DFT results

## hafnium zirconium titanium silicide HfZrTi₂Si₈ in No. 8, neutral Hf self-interstitial, vs. pure elements, 24 atoms/cell
vdW-DF-cx results
remark: doubtful: it includes the strain energy of another functional's geometry
formation energy: 4.2 eV

## Sb₂SeTe₂ in No. 12, Bi at the Te position (6-fold site), 1 out of 12
PBE+D3(BJ) results
ΔE_sub: 1.0 eV